Simulation summary

r2SCAN with HSE06 band edges gives a Mn atom occupying an Al lattice site in ordered Ga0.875Al0.125As (F-43m, #216) (ordered structure, atoms exchanged with the bulk elements) (remark: not checked against measurements) a defect formation enthalpy with the Fermi energy at midgap of 0.82 eV and a stable charge state q at midgap EF of -1 e.
r2SCAN with HSE06 band edges gives interstitial Al in Zn4SeS3 (P-43m) (an ordered alloy, with the pure elements as reservoirs) (remark: a lower state may be missing; an unsure finite-size correction; not checked against measurements) a defect formation enthalpy with the Fermi energy at midgap of 2.45 eV and a stable charge state q at midgap EF of 3 e.